Computed values

| compound | symmetry | system | functional | remark | tantalum-181 axial hyperfine constant (A∥ − a)/2 [MHz] |
|---|---|---|---|---|---|
| HfO2 | Pca21 | Ta on Hf's site next to Zr on Hf's site, charge 0, spin 1/2, about C1 symmetry, nucleus: Ta with 7 O at 2.02 to 2.26 Å, part of the defect and with the most spin | r²SCAN on HSE06 geometries | transition-metal guests' couplings missed their lab check; the electron may be partly the host's own; the orbital term is left out, and may be large; the isotropic part lacks core polarization; in a test radical the isotropic part was over 25% off the all-electron value | -64.4 |